HfTi7C4N4 in R3m, point defect Bi(Ti) (site 6 of 7), 14.3% Bi by mBEEF (remark: doubtful) → density of states within about 0.4 eV of the Fermi energy 0.187 states/eV per atom
TaMo3S7Te in P3m1, point defect V(Mo)^0 (site 1 of 3), 36-atom cell by rVV10 → density of states within about 0.4 eV of the Fermi energy 0.366 states/eV per atom
Ti5C3P2 in R-3m, point defect V(Ti)^0 (site 2 of 3), 40-atom cell by DFT (r2SCAN) → density of states within about 0.4 eV of the Fermi energy 0.383 states/eV per atom
Ni2Ag2In5Bi in P3m1, point defect Ga(In) (6-fold site), 1 in 15 by hybrid DFT (HSE06) → density of states within about 0.4 eV of the Fermi energy 0.342 states/eV per atom
HfZr3Sn2N2 in P3m1, point defect Zr(Hf)^0, 32-atom cell by BLYP (remark: doubtful) → density of states within about 0.4 eV of the Fermi energy 0.493 states/eV per atom
Fe4CoGe2 in R-3m, point defect Co(Fe)^0 (next to 3 Co, 7 Fe and 4 Ge), 28-atom cell by DFT (r2SCAN) → density of states within about 0.4 eV of the Fermi energy 0.557 states/eV per atom, DOS spin polarization near EF -35.25 %, total magnetic moment per cell 43.67 Bohr magnetons, maximum atom-resolved spin moment 2.814 Bohr magnetons
Hf2TaS3Se3 in P3m1 by rVV10 → density of states within about 0.4 eV of the Fermi energy 0.290 states/eV per atom
Ca6RhPt in P-31c, point defect V(Pt)^0, 32-atom cell by vdW-DF-cx → density of states within about 0.4 eV of the Fermi energy 0.550 states/eV per atom
Sr2MgPd4Sb3 in P-4m2, point defect Bi(Sb) (5-fold site), 6.67% Bi by optB88-vdW → density of states within about 0.4 eV of the Fermi energy 0.446 states/eV per atom
Cu2GaBSe4 in Ama2 by DFT (r2SCAN) → density of states within about 0.4 eV of the Fermi energy 0.076 states/eV per atom
Ti4AuN3 in P63/mmc by hybrid DFT (HSE06) → density of states within about 0.4 eV of the Fermi energy 0.305 states/eV per atom, shear modulus (VRH average) 119.2 GPa, polycrystalline Young's modulus (Hill) 306.2 GPa, c11 433.3 GPa, c12 137.9 GPa, c13 144.4 GPa
HfZr3N4 in C2/m, point defect C(N) (next to 1 Hf and 5 Zr), 12.5% C by DFT (r2SCAN) → density of states within about 0.4 eV of the Fermi energy 0.286 states/eV per atom